Simulation summary

| Formula | Space group | Case | Functional | Remark | Result |
|---|---|---|---|---|---|
| gas-phase ion-pair formation e⁻ + ZnCl(NEtMe) → ZnCl⁻ + NEtMe⁺ (rearranged) + e⁻ | - | - | r2SCAN-D4//ωB97X-D3(BJ) | not checked against measurements | Eth (thermochemical, 0 K) 6.01 eV |
| gas-phase reaction MoOF4 + SiF(OSiH3)3 → Mo(OSi(OSiH3)3)F5 | - | second reactant: a molecular model of a fluoride; surface modeled: silica | PW6B95-D3(BJ)//ωB97X-D3(BJ) (ωB97X-V for some structures) | not checked against measurements | ΔH‡(298 K) relative to separated reactants on the singlet surface 111.3 kJ/mol |
| hexagonal elemental ruthenium | P63/mmc | substitutional niobium atom (Nb_Ru) | DFT (r2SCAN) | - | ΔV_rel, 216-site supercell 4.3 Å³; distance from the point-defect atom to the closest ruthenium atom 2.68 Å; net atomic charge of the Nb defect atom from Bader analysis 1.31 e |
| rutile tin(IV) oxide | - | gallium-for-tin substitution (Ga_Sn), N_defect = 1e20 cm^-3, charge state -1, free-carrier scattering omitted | PBEsol (partly with r2SCAN force constants) + T-matrix and Boltzmann transport | the same calculation in r2SCAN missed its lab check on dopants that give free carriers; the defect's scattering is probably a little low | lattice thermal conductivity perpendicular to the c axis at 300 K 30.5 W m⁻¹ K⁻¹; lattice thermal conductivity along the c axis at 300 K 44.7 W m⁻¹ K⁻¹ |
| an extra Ru atom in borophosphosilicate glass with three B and two P to 14 Si | - | mean over cells' lowest sites | DFT (r2SCAN) | not checked against measurements; the glass is a bond-switching model | (2+/+) defect level above the top of the valence band 1.60 eV; (+/0) defect level above the top of the valence band 3.12 eV; (0/-) defect level above the top of the valence band 3.91 eV |
| splitting of a free InH(OH) molecule into neutral In(OH) and H fragments | - | - | ωB97M-V//ωB97X-D3(BJ) | not checked against measurements | bond dissociation energy D_0 0.90 eV |
| the aqueous oxidation of the Si-Si bond of SiH(OH)-Si on an edge of a ten-atom cage cut from silicon and capped with H, as on a (100) face (a cluster model of silicon) by HO2⁻ | - | 3 further explicit waters, etchant at 1 mol/L, multistep oxidation | ωB97M-V/C-PCM//B3LYP-D4 | this method missed its lab check; the change with temperature is unreliable | log10 of the Eyring rate constant per bond (s⁻¹) at 80 °C and 1 M etchant 7.4 |
| reaction cyclo[C(CCH2)CCHCHCH]* → cyclo[CCCHCHCH]* + CH2C* on Si-terminated NiSi2(111) | - | - | RPBE//rev-vdW-DF2 | not checked against measurements | ΔrE for separately adsorbed species 0.62 eV |
| Ca-substituted polar orthorhombic Hf0.5Zr0.5O2 with Ca on 3.12% of cation sites and 1.56% of the O sites vacant to compensate it | - | (111) film, in-plane biaxial strain +3%, a single quasi-random Zr16Hf15CaO63 configuration | DFT (r2SCAN) | not checked against measurements | computed electronic band gap (counting any defect levels) 4.07 eV |
| methylated amorphous SiO2 (a model of SiOCH), with 2.8 Si-CH3 and 1.4 OH per nm² | - | reaction O-[C4H12NSi]* + Ru(EtCp)(dmpd) → O-Ru(EtCp)* + [C4H12NSi]dmpd (Ru(EtCp)(dmpd) = (2,4-dimethylpentadienyl)(ethylcyclopentadienyl)ruthenium) at a full inhibitor layer of bis(dimethylamino)dimethylsilane (bound by SiMe2(NMe2)2 + H* → SiC4H12N* + C2H7N; 0.7 per nm²), 1.45 nm² cell | rev-vdW-DF2//r2SCAN+rVV10 | not checked against measurements; a higher saddle may lie on the way; one patch of a glass that a learned potential made; the slab may have a lower form | ETS − E(separated reactants) 2.61 eV; activation barrier from the adsorbed state 3.27 eV |
| Ru monomer at an A step (square microfacet) on Ni(111) | - | - | RPBE | the same calculation in r2SCAN+rVV10 missed its lab check on metal adatoms | Ead at the lower side of the step edge (isolated-atom reference, negative = stable) -4.932 eV |
| hexagonal tantalum(III) nitride | P-6m2 | silicon diffusion via vacancies, substitutional on the N site, paired with V_N | DFT (r2SCAN) | this method missed its lab check; may not be converged with the cell's size | activation energy for diffusion with a frozen-in vacancy concentration 4.08 eV |
| amorphous Ta2O5 with 4.7 OH per nm² | - | MoCl5 adsorbed on a full inhibitor layer of butylphosphonic acid (bound by BuPO3H2 + OH* → PC4H10O3* + H2O; 4.7 per nm²), less one molecule per cell,, 1.27 nm² cell, gas at 10 Pa | transition-state theory on optB88-vdW//r2SCAN+rVV10 | not checked against measurements; one patch of a glass that a learned potential made; the reference layer relaxed to a lower form; the slab has a lower form; with estimated vibrations | log10 of the equilibrium fractional coverage by the intact molecule at 400 °C, ignoring reactions -4.3 |
| the gas-phase dissociative ionization e⁻ + TiOCl2 → TiOCl + Cl⁺ + 2 e⁻ | - | - | r2SCAN-D4//ωB97X-D3(BJ) | not checked against measurements | Eth (thermochemical, 0 K) 17.80 eV |
| neutral complex [Ge(H2PO4)2(OH)2(H2O)] in water | - | trigonal bipyramidal, singlet, ligand bound by 2 phosphoryl O, protonated at phosphoryl O ×4; ligand, in any protonation state: phosphate | ωB97M-V/SMD//B3LYP-D4 with no outer waters | - | intrinsic atomic orbital partial charge on germanium 1.76 e; average IAO charge per H2PO4 ligand -0.56 e; average OH ligand charge (IAO) -0.43 e; IAO charge on the water ligand 0.23 e; most positive H atomic charge (IAO) 0.452 e |
| C substituting for Si at the coincidence interface of Si-terminated CoSi2(111) with β-Si3N4(0001) | - | substituting for Si 2.3 Å from the interface plane, one solute atom per 0.49 nm², matched at 4:1 surface cells, rotated by 0°, Si3N4 strained by -1.2% and -1.2% | DFT (r2SCAN) | not checked against measurements; an idealized interface, with no sites tried inside the Si3N4 | segregation energy relative to a substitutional site in bulk CoSi2 (negative = favorable segregation) -0.88 eV |
| an isolated pair of neutral Ba and Os atoms | - | lowest electronic state found, relative to the separate atoms | scalar-relativistic LDA | not checked against measurements; lacks spin-orbit coupling, which matters here | interaction potential at an internuclear distance of 2 Å -2.417 eV; interaction potential at an internuclear distance of 2.2 Å -3.822 eV |
| monoclinic ZrO2 | P21/c | Ga on Zr's site | DD-RSH-CAM | - | distance between Ga and its nearest neighbor O in the +1 charge state 1.88 Å; distance of the Ga atom from the lattice site, charge +1 0.46 Å; distance between Ga and its nearest neighbor O in the -1 charge state 1.92 Å; distance of the Ga atom from the lattice site, charge -1 0.18 Å; distance between Ga and its nearest neighbor O in the -3 charge state 2.08 Å; distance of the Ga atom from the lattice site, charge -3 0.20 Å |
| amorphous TiO2 with 4.1 OH per nm² | - | reaction O-[C5H13O2Si]* + MoO2Cl2 → O-MoOCl2(O[C5H13O2Si])* at a full inhibitor layer of trimethoxy(propyl)silane (bound by Si(nPr)(OMe)3 + H* → SiC5H13O2* + CH4O; 2.0 per nm²), less one molecule per cell,, 1.46 nm² cell, gas at 10 Pa | transition-state theory on rev-vdW-DF2//r2SCAN+rVV10 | not checked against measurements; from a constrained structure, not a true saddle; one patch of a glass that a learned potential made; other bonds change too; the product can fall back, so it assumes a further step that takes 1 s; with estimated vibrations | log10 of the net rate per site in s⁻¹ at 250 °C, ignoring competing reactions -7.8; log10 of the net rate per site in s⁻¹ at 400 °C, ignoring competing reactions -9.1; log10 of the net rate per site in s⁻¹ at 550 °C, ignoring competing reactions -9.9 |
| rhombohedral IGZO | R3m | vanadium-for-indium substitution, modeled as ordered, 1 x 10^20 defects per cm^3 of charge +2, ignoring phonon scattering by free carriers, mean over all directions | PBEsol (partly with r2SCAN force constants) + T-matrix and Boltzmann transport | the same calculation in r2SCAN missed its lab check on dopants that give free carriers; the defect's scattering is probably a little low; the change in the bonds probably reaches beyond the atoms calculated; the real, disordered material conducts heat much less well; probably a little high, from the phonon mesh | reduction in lattice thermal conductivity at 300 K 26 %; excess thermal resistivity at 300 K 15 m K/kW |
| N/NiAl(100) (CsCl type, Al termination, 1 adatom/cell) | - | A = 131 Å² per surface cell | LAK + Boltzmann transport | the same calculation in r2SCAN missed its lab check on pure metals | diffuse scattering fraction 1 - p (0 for specular scattering) 0.393; resistivity increase due to surface scattering times film thickness, per surface, for thick films 4.44 μΩ cm nm; diffuse electron scattering cross section per defect 48.8 Å²; surface-defect resistivity increase times thickness, referred to the clean surface, per 1 nm⁻² of defects 5.51 μΩ cm nm |
| ZB gallium monoarsenide | - | copper-for-gallium substitution complexed with hydrogen in an interstitial position (Cu_Ga–H_i), ground-state structure at each charge state q | DFT (r2SCAN) | - | relaxation volume ΔV_rel of the 0 charge state 5.1 Å³; lowest (most negative or least positive) strain derivative of the formation energy among defect orientations, (001) biaxial tension, q = 0 -56 meV/%; biaxial strain coefficient of the defect formation energy ((001) plane, tensile positive), highest value over all orientations, charge state 0 -12 meV/%; minimum ∂E_form/∂ε over orientations, uniaxial tension along [110] with lateral relaxation, charge state 0 -38 meV/%; rate of change of the formation energy with uniaxial-stress tensile strain along [110], q = 0, highest value over orientations 18 meV/% |
| a-C:H network whose H atomic fraction is 36% (represented by C96H54) | - | one Ar atom, min.-energy site, 1 cell, d(center–nearest atom) = 2.88 Å in pristine glass, min. contact d(Ar···H) = 2.89 Å | r2SCAN on r2SCAN+rVV10 geometries | not checked against measurements; the glass is a bond-switching model | E_sol (vs. free gas, < 0 if bound) -0.09 eV |
| gas-phase dissociation Mg(CF3)2⁺ (rearranged) → Mg(CF3)⁺ + CF3 | - | - | ωB97M-V//ωB97X-D3(BJ) | not checked against measurements | dissociation energy at 0 K 0.89 eV |